Task: estimate the MACE-MPA-0 (machine-learned potential) result for tetragonal Cr4FeAl5 in #123.
Answer: mean atomic volume 13.6 A^3/atom

Q: What does PBEsol give for tetragonal ScZr4Tl5 in #123 (remark: doubtful)?
A: The DOS within ~0.2 eV of EF is 0.761 states/eV per atom.

Q: What does MACE-MPA-0 (machine-learned potential) give for D024 ZrPd3 in #194?
A: The wavenumber of the lowest-lying optical phonon at the Brillouin zone centre (negative if imaginary) is 73.00 cm-1.

Q: What does HSE06 give for monoclinic Cd3BeS2Te2 in #6 (+1.5% biaxial strain in the (001) plane)?
A: The calculated Eg^dir is 1.289 eV, the directional harmonic mean hole mass ⟨1/mh*⟩⁻¹ is 0.313 m_0, the energy difference ΔE with respect to the unstrained lattice is 3.152 meV atom⁻¹ and the average in-plane stress (tensile positive) is 1.369 GPa.

Q: What does r2SCAN+rVV10 give for orthorhombic Cr3Au5 in #65 (at 6 GPa) (remark: not the ground state)?
A: The magnetic moment is 1.59 Bohr magnetons per atom.

Task: estimate the HSE06 result for monoclinic LaPtAu2 in #15 (at 3 GPa).
Answer: DOS within ~0.2 eV of EF 0.306 states/eV per atom

Task: estimate the rVV10 result for triclinic C10H22MgN4O16P4 in #2 (at 2 GPa).
Answer: unit-cell parameter a 7.091 Å, unit cell dimension b 8.489 Å, length of lattice vector c 9.167 Å, theoretical density 2.027 g/cm³, mean nearest-neighbour distance 1.186 Å and shortest O nearest-neighbour distance 0.980 Å

Task: estimate the HSE06 result for tetragonal FeNi2Ga in #123.
Answer: magnetic moment 0.99 Bohr magnetons per atom
When FeNi2Ga (orthorhombic martensite) is measured, the saturation moment per atom is 0.792 μB (5 K).

Task: estimate the HSE06 result for cubic ZrMnIrGe in #216.
Answer: compression modulus 214 GPa

Task: estimate the r2SCAN result for trigonal NaLiZnS2 in #156 (+1.5% biaxial strain in the (0001) plane).
Answer: conduction-band effective mass 0.23 m_0

Task: estimate the SevenNet-l3i5 (machine-learned potential) result for Cu2Sb-type MnAlGe in #129 (-0.75% biaxial strain in the (001) plane).
Answer: energy difference ΔE with respect to the unstrained lattice 1.139 meV atom⁻¹ and average in-plane stress (tensile positive) -1.629 GPa

Q: What does PBEsol give for tetragonal LaRuVSi2 in #119?
A: The mean atomic volume is 17.4 A^3/atom.

Task: estimate the PET-OMat-S (machine-learned potential) result for cubic La6BiSe8 in #225.
Answer: compression modulus 51 GPa

Q: What does r2SCAN give for trigonal PdNi4Cu4In3 in #156 (at 3 GPa)?
A: The mean atomic volume is 13.3 A^3/atom.

Q: What does BEEF-vdW give for WCo2Ni in P4/mmm (-1.2% uniaxial strain along [001])?
A: The mean Fermi velocity ⟨vF⟩ is 2.232 10⁵ m/s, the energy difference ΔE with respect to the unstrained lattice is 1.264 meV atom⁻¹ and the stress along the uniaxial loading direction (positive for tension) is -2.730 GPa.

Task: estimate the r2SCAN result for orthorhombic Cu2CdHfSe4 in #42.
Answer: unit-cell parameter a 8.271 Å, unit cell dimension b 8.279 Å, length of lattice vector c 11.38 Å, theoretical density 6.256 g/cm³ and mean nearest-neighbour distance 2.476 Å